Computed values

Within ωB97M-V//r2SCAN+rVV10, the reaction O-[C3H9Si]* + AlMe2(OiPr) → O-AlMe(OiPr)* + [C3H9Si]Me (AlMe2(OiPr) = isopropoxodimethylaluminium) at a full inhibitor layer of (dimethylamino)trimethylsilane (bound by SiMe3(NMe2) + H* → SiC3H9* + C2H7N; 2.8 per nm²), less one molecule per cell, on a-SiO<sub>2</sub> with a surface OH coverage of 4.1 per nm² (A = 1.45 nm² per cell) (remark: not checked against measurements; one patch of a glass that a learned potential made; the slab has a lower form) is found to have a saddle-point energy relative to the isolated reactants of 0.45 eV, a reaction barrier from the adsorbed state of 1.60 eV, a reaction energy to the adsorbed products, relative to the separated reactants of -1.38 eV and a reaction energy from the separated reactants to the separated products of -1.28 eV.